Simulation summary

Ba,Ta-codoped polar orthorhombic Hf0.5Zr0.5O2 (Pca2₁) with 3.12% Ba and 6.25% Ta on the cation sites, stress-free, one quasi-random Zr15Hf14Ta2BaO64 cell / PBEsol / mean static permittivity (at fixed strain) 25.9 / static permittivity along the long axis a (at fixed strain) 22.7 / static permittivity along b (at fixed strain) 29.0 / static permittivity along the polar axis c (at fixed strain) 25.8
magnesium- and antimony-doped TiO2 anatase (1 Mg and 2 Sb in place of titanium in 16 formula units), lowest arrangement found, stress-free, space group C2, the ideal anatase cell's axes a ≤ b, single domain at 0 K and fixed strain / r2SCAN+rVV10 with PBEsol's Born charges and ε∞ (remark: this method missed its lab check) / mean static permittivity 37.4 / static permittivity along a 45.0 / static permittivity along b 45.0 / static permittivity along c 22.2
HfO2, tetragonal, S.G. P42/nmc, cation sites 12.5% Y and 6.25% Mo, stress-free, one quasi-random Hf26Y4Mo2O64 cell / PBEsol (remark: the same calculation in r2SCAN+rVV10 missed its lab check; the tetragonal cell is distorted, and is tetragonal only on average) / mean static permittivity (at fixed strain) 30.7 / lowest principal static permittivity (at fixed strain) 24.9 / middle principal static permittivity (at fixed strain) 31.9 / highest principal static permittivity (at fixed strain) 35.3
anatase TiO2 with 1 In for Ti and 1 Sb for Ti in 16 formula units, lowest arrangement found, stress-free, space group P1, the ideal anatase cell's axes a ≤ b, single domain at 0 K and fixed strain / r2SCAN+rVV10 with PBEsol's Born charges and ε∞ (remark: this method missed its lab check; functionals disagree on whether it's polar; the cell is polar, so this may be a frozen ferroelectric's response) / mean static permittivity 53.6 / static permittivity along a 80.7 / static permittivity along b 55.3 / static permittivity along c 24.9
Al,P-codoped polar orthorhombic HfO2 (Pca2₁) with 3.12% Al and 3.12% P on the cation sites, stress-free, one quasi-random Hf30AlPO64 cell / LDA (remark: a more distorted form of the stress-free polar phase is lower) / mean static permittivity (at fixed strain) 21.8 / static permittivity along the long axis a (at fixed strain) 19.0 / static permittivity along b (at fixed strain) 23.5 / static permittivity along the polar axis c (at fixed strain) 23.0
perovskite (BaZrO3)_8 cell with N occupying 1 and F occupying 1 of the O positions, lowest arrangement found, stress-free, space group Pmm2, pseudocubic axes a ≤ b ≤ c, single domain at 0 K and fixed strain / PBEsol (remark: the same calculation in r2SCAN+rVV10 missed its lab check; its symmetry isn't settled) / mean static permittivity 51.7 / static permittivity along a 50.5 / static permittivity along b 47.6 / static permittivity along c 56.9
monoclinic (P21/c) Hf0.5Zr0.5O2 with La on 9.38% of the cation sites and V on 9.38% of the cation sites, stress-free, one quasi-random Hf13Zr13La3V3O64 cell / LDA / mean static permittivity (at fixed strain) 24.4 / lowest principal static permittivity (at fixed strain) 20.0 / middle principal static permittivity (at fixed strain) 25.8 / highest principal static permittivity (at fixed strain) 27.5
perovskite (SrZrO3)_8 containing 1 Zr-site Nb and 1 O-site N, lowest arrangement found, stress-free, space group P1, pseudocubic axes a ≤ b ≤ c, single domain at 0 K and fixed strain / PBEsol (remark: the same calculation in r2SCAN+rVV10 missed its lab check; the cell is polar, so this may be a frozen ferroelectric's response) / mean static permittivity 41.8 / static permittivity along a 46.0 / static permittivity along b 41.4 / static permittivity along c 37.9